## ordered MgGeP₀.₅As₀.₅Bi (C2)
vdW-DF-cx results
volume: 28.7 Å³/atom

## Zr₂YN₃ (P3̄m1)
SCAN+rVV10 results
theoretical E_g: 0.00 eV

## MgYZn2In (F222)
rev-vdW-DF2 results
DOS near E_F (about ±0.4 eV): 0.482 states/eV per atom

## CsMnAs (P4/nmm)
LDA results
remark: not the ground state; doubtful: it includes the strain energy of another functional's geometry
formation enthalpy: -0.22 eV atom⁻¹

## HfTi2C2 (R-3m)
WC results
DOS near E_F (about ±0.2 eV): 0.569 states/eV per atom

## Sr2Au3Ge (R-3m), +0.75% biaxial strain in the (0001) plane
HSE06 results
DOS near E_F (about ±0.2 eV): 0.407 states/eV per atom
total energy per atom referenced to zero strain: 0.585 meV per atom
average in-plane stress (σ_xx + σ_yy)/2 (tensile > 0): 0.673 GPa

## ZnAgRbSe₂ (Cmme)
HLE17 results
remark: doubtful
hole effective mass (harmonic mean over directions): 1.114 m_0

## ZnCuSr₂ (Amm2)
PET-MAD-S 1.6 (machine-learned potential) results
G_VRH: 13.55 GPa
Young's modulus E in the Hill approximation: 34.24 GPa
Voigt-Reuss-Hill Poisson ratio ν_VRH: 0.263
speed of sound (longitudinal, polycrystalline): 3.180 km s⁻¹
aggregate shear-wave velocity V_S: 1.802 km s⁻¹
Debye characteristic temperature from elastic data: 191.5 K

## Mo₃ZrSe₂Te₆ (P3m1)
r2SCAN+rVV10 results
mass density: 7.046 g cm⁻³
avg. NN distance r_NN: 2.702 Å
a-axis lattice constant: 3.574 Å
c-axis lattice parameter: 27.75 Å
mean Zr-site bond distance (CN = 6): 2.765 Å

## Ga₃Ti₂N₅ (Imm2)
r2SCAN results
lowest ω_opt(Γ) (< 0 if imaginary): 116.5 cm^-1

## V3TaRu2 (P4/mmm)
r2SCAN results
mass density: 10.54 g cm⁻³
avg. NN distance r_NN: 2.623 Å
a-axis lattice constant: 3.023 Å
c-axis lattice parameter: 9.242 Å
mean Ta-site bond distance (CN = 8): 2.681 Å

## ScYCSe (P3̄m1)
PBEsol results
remark: doubtful
room-temperature resistivity: 91.4 μΩ cm